Calculations on Ni substituting for Co in MnCo2Ge (Fm-3m) (25% Ni) with PW91 (remark: doubtful: the average over energy may be far from the value at the Fermi level itself, and can even change the other way) yield an electron spin polarization in an energy window around EF of 5.60 %. Calculations on Sr₃HfTa₂O₉ (No. 65) with GGA-PBEsol yield an atomic volume of 13.2 A^3/atom.